First-principles data

Calculations on ScBi3S6 in P21/m with PBEsol yield an atomic volume of 24 Å3/atom.

With MACE-MPA-0 (machine-learned potential), we obtain for IrAsTe in Pca21 a formation energy per atom of -0.4 eV/atom.

With MACE-MPA-0 (machine-learned potential), we obtain for Mg5ZnGeO8 in Immm an atomic volume of 10 Å3/atom.

Calculations on the (10-11) surface of HfCu2 in P6/mmm (11.2 Å film) with optB86b-vdW yield a calculated band gap Eg of 0.0 eV.

With Hartree-Fock, we obtain for a neutral K vacancy in K2NaRhH6 in P-3m1 (30-atom cell) a calculated max. energy gap near EF of 5.702 eV and a calculated energy gap between occupied and unoccupied states of 0.000 eV.

Calculations on an iodine atom occupying a tellurium lattice site (site 3 of 4) in TaMo3S4Te4 in Pm (on 1 of 8 sublattice sites) with rev-vdW-DF2 (remark: doubtful: it includes the strain energy of another functional's geometry) yield an energy of substitution of -0.4 eV.

Calculations on the (110) surface plane of Ti5Mo in P-1 (5.3 Å thick layer) with LDA yield a calculated band gap Eg of 0.0 eV.

With HSE06, we obtain for the neutral helium interstitial in NiCu3 in C2/m (in the copper-rich limit, using a cell of 32 atoms) (remark: doubtful: it includes the strain energy of another functional's geometry) an E_f of 4.2 eV.

With PBEsol, we obtain for SnSi3CGe3 in Amm2 (remark: without LO-TO splitting) a highest optical phonon frequency at Γ of 640 cm^-1.

Calculations on Zr3Mn2Zn in P4/mmm with PBEsol+DMFT yield a maximum PM-phase persistent d-shell moment of 0.522 μ_B, a largest instantaneous d-shell magnetic moment of 1.923 μ_B and a quasiparticle mass enhancement 1/Z of 1.361.

With PBEsol, we obtain for the (11-20) surface plane of Cd2ZnSSe2 in P3m1 (6.2 Å thick layer) a surface energy σ of 0.4 J/m2.

With PBEsol, we obtain for Zr4Co5RhNi6 in Fmmm an avg. distance from Co to its 12 NNs of 2.623 Å.

Calculations on the (11-20) surface plane of TiTaAlN in P-6m2 (7.5 Å thick layer) with r²SCAN+SOC yield a DOS near EF (about ±0.2 eV) of 0.600 states/eV per atom.

With rVV10, we obtain for the (101) surface plane of MnAl in P4/mmm (12.8 Å thick layer) a DOS near EF (about ±0.2 eV) of 0.695 states/eV per atom, a spin polarization P close to the Fermi level of -34.39 % and a maximum local spin moment of 2.627 μ_B.

With r2SCAN, we obtain for a lithium atom occupying a silver lattice site (next to 4 Ag and 12 Au) in SrAu8Ag3 in Cm (11.1% Li-doped) a DOS near EF (about ±0.4 eV) of 0.231 states/eV per atom.

Calculations on a barium atom occupying a cerium lattice site (21-fold site) in CeNiB4 in I4/mmm (on 1 of 4 sublattice sites) with LDA+U yield a DOS near EF (about ±0.4 eV) of 0.960 states/eV per atom.